scalar-relativistic r2SCAN gives a single gas-phase pair of neutral Cr and As atoms (lowest electronic state found, spin-unrestricted) an expectation value of S² at a separation of 0.6 Å of 0.75, an expectation value of S² at a separation of 0.7 Å of 0.75, an expectation value of S² at a separation of 0.8 Å of 0.75, an expectation value of S² at a separation of 0.9 Å of 0.75, an expectation value of S² at a separation of 1 Å of 0.75 and an expectation value of S² at a separation of 1.1 Å of 1.30.

HSE06 on r2SCAN geometries predicts that an O atom (neighbours Ga at 1.86 Å (which has 4 O), Zn at 2.05 Å (4 O), In at 2.18 Å (6 O), In at 2.36 Å (6 O); 2.58 Å from the defect) at an O vacancy (charge 0; the missing O was bonded to 1 In, 2 Ga and 1 Zn; nearest metals In at 1.2 Å, Ga at 1.7 Å, Ga at 2.3 Å, Zn at 2.6 Å and In at 3.6 Å) in a-InGaZnO$_{4}$ (cooling rate 270 K/ps) (remark: such values missed their lab check; a learned potential made the glass) has an electric quadrupole coupling constant C_Q of the O-17 nucleus of 1.91 MHz and an EFG tensor asymmetry of 0.52.

r2SCAN+rVV10 predicts that the band of the antisymmetric Si-N stretch of NH bonded to two Si (mixed with the bend of NH bonded to two Si; motion of the slab's own bonds; 9 modes per cell) on β-Si3N4(0001) with 6.0 F and 6.0 NH per nm² (1.5 nm² cell) has a ⟨d⟩ of the stretching bonds of 1.696 Å, a Cartesian IFC between the bonded atoms in the bond direction of 22.2 eV/Å² and a weight of the assigned motion in the band of 56 %.

rev-vdW-DF2//r2SCAN+rVV10 gives the reaction MoO2(acac)2 → C10H13MoO6* + H* (by C-H scission; MoO2(acac)2 = bis(acetylacetonato)dioxomolybdenum) at a full inhibitor layer of aniline (bound by aniline → C6H6N* + ½ H2; 2.6 per nm²), less one molecule per cell, on bare Mo(110) (1.54 nm² cell) (remark: not checked against measurements) a reaction energy from the separated reactants to the adsorbed products of -4.53 eV.

ωB97M-V/SMD//B3LYP-D4 gives the aqueous reaction HF + GeH2(OH)(GeH3) → GeH4 + GeH2F(OH) (undissociated molecules at 1 mol/L in pure water, no explicit solvent) (remark: checked against only a few measurements; the continuum hydrates HF too weakly) a ΔG of reaction (25 °C) of -50.5 kJ/mol and an electronic energy difference ΔE$_{el}$ (products minus reactants) of -43.4 kJ/mol.

optB88-vdW//rev-vdW-DF2 predicts that splitting of Si$_{2}$H$_{6}$(ads) into 2 SiH$_{3}$(ads) fragments over Si-terminated tetragonal MoSi$_{2}$ (112) (remark: not checked against measurements) has a reaction energy for separately adsorbed reactants and products of -1.28 eV.

harmonic transition-state theory on optB88-vdW//rev-vdW-DF2 gives the reaction CH3CH(CH3)NH2* → CH3CH(CH3)NH* + H* on Ni/Si-terminated NiSi(111) (remark: the same calculation in rev-vdW-DF2 missed its lab check on barriers) a log10 of the rate constant of the forward reaction in s⁻¹ at 200 °C of 6.7, a log10 of the rate constant of the forward reaction in s⁻¹ at 300 °C of 7.8, a log10 of the rate constant of the forward reaction in s⁻¹ at 400 °C of 8.6, a log10 of the reverse reaction rate per site in s⁻¹ at unit coverages and 300 °C of 3.0 and a log10 of the reactive sticking probability at 300 °C of 0.0.

r2SCAN+rVV10 gives Ga(NMe2)3 adsorbed on hydroxylated β-Ga2O3(010), with 5.8 terminal OH and 5.8 bridging OH per nm² (coverage 0.73 per nm², intact) (remark: not checked against measurements; counts from the monomer, though the vapour can be largely dimers; at best metastable, as a reacted form is lower in r2SCAN+rVV10) an adsorption energy, negative when adsorption is favourable of -1.96 eV.

HSE06 on r2SCAN geometries gives a Zn atom (bonded to 4 O; 3.61 Å from the defect) at an O vacancy (charge +2; the missing O was bonded to 3 In and 1 Zn; nearest metals In at 2.4 Å, Zn at 2.5 Å, In at 2.6 Å, In at 2.6 Å and In at 3.4 Å) in a-InGaZnO (In:Ga:Zn = 2:1:1) (remark: such values missed their lab check; a learned potential made the glass) an electric quadrupole interaction constant C_Q(⁶⁷Zn) of 25.8 MHz.

ωB97M-V//ωB97X-D3(BJ) gives the product complex of the gas-phase reaction Al(CH3CH(CH3)O)(CH3)2 + Si(OH)(OSiH3)3 → Al(CH3CH(CH3)O)(CH3)(OH) + Si(CH3)(OSiH3)3 (singlet; second reactant: a molecular model of a lone silanol; surface modeled: silica) (remark: not checked against measurements) an enthalpy change from the free reactants at 298 K of -135.3 kJ/mol.

r2SCAN+rVV10 gives a lone Ru adatom on the Zr-alloyed Cu(100) surface, with Zr in 25% of top-layer sites (remark: a lower site may have been missed; the adatom is metastable, as it's lower once it enters or rearranges the surface; probably depends on the cell's size; the added element's arrangement is assumed) an energy change for site exchange with a surface atom of -1.134 eV.

LAK + Boltzmann transport with a constant mean free path predicts that Cu3Au-type InMg$_{3}$ (r2SCAN structure) (remark: not checked against measurements) has a Δρ$_{⊥}$/ρ$_{0}$ (orbital, averaged over three axes, Bλ = 100 T·nm) of 2.4 %, a Δρ$_{⊥}$/ρ$_{0}$ (orbital, averaged over three axes, Bλ = 1000 T·nm) of 47 %, a longitudinal orbital MR (three-axis average, field × mean free path = 100 T nm) of 1.7 % and a longitudinal orbital MR (three-axis average, field × mean free path = 1000 T nm) of 29 %.

rev-vdW-DF2 gives the SiCH3/TiSi(210) adsorption system (Si-terminated surface, crystal axes chosen so that b < c < a) (remark: this method missed its lab check) a reaction energy to form it from the gases CH$_{4}$, SiH$_{4}$ and H$_{2}$ of 0.13 eV.

r2SCAN+rVV10 predicts that the etch step (*Si)2(*SiF)Si• + ClF3(g) → (*Si)2(*SiF)SiF + ClF2(g) (the dangling bond taking F from ClF3) on Si(100)-(2×1):F with one F on each dimer atom (1.18 nm² cell) (remark: this method missed its lab check on barriers; a structure isn't fully relaxed; no saddle was found; other bonds change too; semilocal DFT tends to lower or remove radicals' barriers) has an overall energy barrier, desorption included (largest energy rise from any state to any later state) of 2.15 eV.

r2SCAN+rVV10 predicts that a rearranged surface-fluorinated m-ZrO$_{2}$(-111) slab bearing F, with a further 2 F substituted for each of 4.5 O atoms per nm² (1.33 nm² cell) (remark: a rebuilt layer, which a real surface needn't reach) has a Q$_{Bader}$ (mean, before modification) of surface Zr that ends up bonded to 1 added F of 2.71 e, an avg. Bader partial charge, surface Zr carrying 1 added F, after modification of 2.73 e, an initial average length of the back bonds to fluorine and oxygen left intact by the modification, for surface zirconium that binds 1 of the introduced fluorine atoms of 2.159 Å and an average length of intact back bonds to F and O after modification, for surface Zr bonded to 1 added F of 2.137 Å.

r2SCAN with HSE06 band edges + a hydrogenic model with r2SCAN's band mass predicts that Ga-site Zn in zinc blende GaAs (in the growth that favours it most, with chemical potentials relative to the elements of -0.22 eV for Zn and -0.68 eV for Ga) (remark: not checked against measurements) has a formation energy in the 0 charge state with the Fermi level at the valence band maximum of 0.51 eV.

r2SCAN+rVV10 predicts that cerium-doped Hf$_{0.5}$Zr$_{0.5}$O$_{2}$, antipolar orthorhombic phase (Pbca), dopant concentration 6.25% of cation sites (clamped to the polar phase's (111) plane at -2% biaxial strain, in its own lowest orientation, one quasi-random Hf15Zr15Ce2O64 cell) has a cell volume per cation of 33.03 Å3 and a half the trace of the in-plane stress tensor (tensile positive) of -8.0 GPa.

RPBE ΔSCF on r2SCAN+rVV10 geometries gives a surface Ru atom (bonded to 6 Al and 4 Ru, and to O of the adsorbate; level with the adsorbate-free surface's top heavy atom; one of 2 alike) beside reacted RuO4 (split into O2Ru (on Al and Ru) and 2 × O (on Al and Ru)) on bare RuAl(110) surface (coverage 1.00 per nm²) (remark: its lab check passed, but had no case like this; other products may be lower) a Ru 3d5/2 CLS relative to the substrate component of 0.29 eV.

ωB97M-V//PBE0-D3(BJ) predicts that the gas-phase reaction LaCp2H → LaCp2 + H (remark: not checked against measurements) has a bond-breaking enthalpy at 298 K of 297.8 kJ/mol, a free energy change ΔG for the reaction at 298 K, 1 bar of 269 kJ/mol, a free energy change ΔG for the reaction at 500 K, 1 bar of 250 kJ/mol and a free energy change ΔG for the reaction at 700 K, 1 bar of 230 kJ/mol.

PBEsol predicts that a cluster of 6 Ru atoms on the bare ZrN(100) surface (unreacted with the surface) (remark: the same calculation in r2SCAN+rVV10 missed its lab check; the flat form isn't level) has an energy of the heaped or upright form less the flat-lying form of -1.07 eV.

r2SCAN predicts that an O atom (bonded to 4 In at 2.15 to 2.34 Å) in amorphous In2O3 (defect-free, quenched sample 3) (remark: such values missed their lab check; a learned potential made the glass) has an electric quadrupole coupling constant C_Q of the O-17 nucleus of 1.77 MHz and an EFG tensor asymmetry of 0.75.

PBEsol on HSE06 geometries predicts that Al-site Cu in corundum (Al$_{2}$O$_{3}$) (charge -1, spin 1/2, about C1 symmetry, nucleus: O with 3 Al at 1.83 to 1.94 Å and 1 Cu at 1.92 Å, 1.92 Å from the atom with the most spin, mean of 2 alike) has an isotropic ¹⁷O HFCC of -40.7 MHz, a uniaxial hyperfine constant b of the oxygen-17 nucleus (A∥ = a + 2b) of -17.1 MHz, a C$_{Q}$(¹⁷O) of 2.41 MHz and a ∫(ρ↑ − ρ↓) dV over the atom's Voronoi cell of 0.100 electrons.

ωB97M-V//ωB97X-D3(BJ) gives the gas-phase dissociative electron attachment e⁻ + InMe(O2CH) → InMe⁻ + O2CH (remark: not checked against measurements) a reaction threshold energy from thermochemistry at 0 K of 2.93 eV.

r2SCAN-D4//ωB97X-D3(BJ) gives the gas-phase ion-pair formation e⁻ + HfCl(NMe2)2 → HfCl(NMe2)⁺ + NMe2⁻ + e⁻ (remark: not checked against measurements) a reaction threshold energy from thermochemistry at 0 K of 9.89 eV.

PBEsol on HSE06 geometries predicts that Hf-site Ru in monoclinic HfO$_{2}$ (charge +2, spin 1, about C1 symmetry, nucleus: O with 1 Ru at 1.98 Å and 2 Hf at 2.11 Å, 1.98 Å from the atom with the most spin) has an isotropic ¹⁷O HFCC of -3.87 MHz, a uniaxial hyperfine constant b of the oxygen-17 nucleus (A∥ = a + 2b) of -4.28 MHz, a C$_{Q}$(¹⁷O) of -5.70 MHz and a ∫(ρ↑ − ρ↓) dV over the atom's Voronoi cell of 0.055 electrons.

rev-vdW-DF2 on r2SCAN+rVV10 geometries gives the reaction Si-CH3 + HCl → Si-Cl + CH4 of one molecule with one Si-CH3 bond in organosilicate glass (SiCOH) with one methyl group to each Si (modelled as Si22C22O33H66) (at one 1.84 Å bond picked as typical, with the attacked Si bonded to 3 O and 1 C, and the leaving C to 3 H and 1 Si at angles of 109°, 112° and 112° to the bond) (remark: barely checked against measurements; the glass is a bond-switching model; probably about 0.2 eV too low, to judge by coupled cluster on molecules) a transition-state energy relative to the gas-phase molecule and pristine glass of 1.63 eV and an activation energy relative to the molecule's lowest-energy state next to the bond of 2.12 eV.

HSE06 gives substitutional N at the O site in a-InGaZnO with In:Ga:Zn = 5:1:3 (at an O site originally bonded to Zn at 1.91 Å, Zn at 1.98 Å, In at 2.16 Å, In at 2.23 Å) (remark: a learned potential made the glass; not checked against measurements, and a related check on crystals missed; the RPA puts such levels lower in energy; one site in one model) an E$_{c}$ − ε(+/−) of 0.83 eV.

r2SCAN+rVV10 predicts that CHF$_{3}$(ads) on clean Rh(111) (coverage 1.01 per nm², intact) has a minimum nonbonded F(ads)···Rh(surf) distance of 2.98 Å, a largest adsorption-induced change in C-F bond length of -0.007 Å and a largest adsorption-induced change in C-H bond length of 0.004 Å.

HSE06 on r2SCAN geometries predicts that an In atom (bonded to 4 O; to 5 O without the defect; 2.63 Å from the defect) at an O vacancy holding one H (charge +1; as H on metal; the missing O was bonded to 3 In and 1 Zn; nearest metals Zn at 1.9 Å, In at 2.2 Å, In at 2.3 Å, In at 2.7 Å and Zn at 3.6 Å) in a-InGaZnO (In:Ga:Zn = 1:1:2) (remark: such values missed their lab check, which had only other elements; a learned potential made the glass; includes a lasting rearrangement of the glass) has a ¹¹⁵In quadrupole coupling C_Q (eQV_zz/h) of -380 MHz.

RPBE//rev-vdW-DF2 predicts that N$_{2}$* on Ru(10-11) (remark: the same calculation in rev-vdW-DF2 missed its lab check) has a surface binding energy of the adsorbate, E$_{b}$ (negative if bound) of -0.08 eV and a formation energy referenced to gas-phase NH$_{3}$ and H$_{2}$ of 1.52 eV.

PW6B95-D3(BJ)//ωB97X-D3(BJ) gives the gas-phase reaction Ru(chd)(CO)2 + SiH3OH → RuH(OSiH3)(chd)(CO)2 (second reactant: a molecular model of a lone silanol, in its smallest model; surface modeled: silica; chd: 1,3-cyclohexadiene) (remark: not checked against measurements; the path may end in a higher isomer of the product) an enthalpy change from reactants to products at 298 K of -8.1 kJ/mol.

optB88-vdW//rev-vdW-DF2 predicts that decomposition of adsorbed CH$_{3}$CCH to adsorbed CH$_{3}$C and adsorbed CH on Al/Rh-terminated RhAl(110) (remark: the same calculation in rev-vdW-DF2 missed its lab check) has an intrinsic activation energy of the surface step, from the adsorbed reactant of 1.93 eV and a transition-state energy referenced to the vapour-phase reactant of -0.27 eV.